First-principles data

crystal  symmetry  functional  V/N [Å3/atom]
Rb8(O2)Br6  I4/mmm  r2SCAN+rVV10  39.1